Simulation summary

LiRb3Ge4 (Pnma), with the lattice vectors of K3LiGe4
functional: DFT-HSE06
computed smallest valence-to-conduction band gap at the same k-point: 1.835 eV

NbRuSr2O6 (I4/m)
functional: MACE-MPA-0 (machine-learned potential)
frequency of the lowest Γ-point optical mode (negative values denote imaginary frequencies): -45.02 1/cm

scheelite WSrO4, pressurized to 10 GPa
functional: DFT-PBEsol
remark: doubtful
average electron effective mass: 3.75 m0

FeNi3B4 (Pm)
functional: DFT-r2SCAN
remark: doubtful: it includes the strain energy of another functional's geometry
ΔHf: -0.25 eV per atom

InI, atomically thin sheet, both in-plane lattice constants changed by -0.8%
functional: DFT-PBEsol
average electron effective mass: 0.21 m0

LaOBiS2, sheet, +1.6% biaxial strain in its plane
functional: revPBE+D3(BJ)
computed band-gap energy: 0.97 eV

SnGeTe2 (Pmc21)
functional: DFT-r2SCAN
remark: doubtful
computed smallest valence-to-conduction band gap at the same k-point: 0.694 eV

PtPdSi2 (P21/m), -0.5% uniaxial strain along [100]
functional: PET-OMat-S (machine-learned potential)
strain energy Es: 0.186 meV per atom
longitudinal stress in uniaxial tension (+) or compression (−): -0.795 GPa